r²SCAN run on (100)-oriented AgCuHgSiS4 surface (#82), 5.5 Å film finished: ⟨dNN⟩ = 2.199 angstrom, distance between the top and bottom atomic planes of the slab = 5.764 angstrom, shortest interatomic distance d_min = 2.050 angstrom
HSE06 run on (10-10)-oriented YAgAl surface (#189), 6.2 Å film finished: theoretical band gap = 0.0 eV
r²SCAN run on Y2HfP3 (#139) finished: electronic DOS in a window of about ±0.4 eV centered on the Fermi energy = 0.256 states/eV per atom
HSE06 run on LuScS2Br2, I_Br defect (next to 2 Lu) in a sheet, 1 in 12 finished: ΔE_sub = 0.6 eV
LDA run on VNbO4 (#12) finished: electronic DOS in a window of about ±0.4 eV centered on the Fermi energy = 0.494 states/eV per atom, spin polarisation in the vicinity of the Fermi level = 94.10 %, largest single-site spin moment (m_max) = 1.686 μB
HSE06 run on (10-11)-oriented hexagonal yttrium sesquioxide surface (#164), 11.1 Å film finished: electron affinity (EA) = 1.3 eV; vs experimental value: Y2O3 (Ia-3): electron affinity 1.84 eV
HSE06 run on K2PbO2 (P-1), F substituting for O (site 1 of 4), 1 in 16 finished: lattice parameter a = 7.396 angstrom, b-axis lattice constant = 7.571 angstrom, cell length c = 9.987 angstrom, per-atom volume change ΔV/V0 = 0.791 %
PBEsol+D3 run on Rb3MgH5 (I4/mcm), Au substituting for Mg, 1 in 4 finished: total spin moment per cell = 0.999 μB, largest single-site spin moment (m_max) = 0.159 μB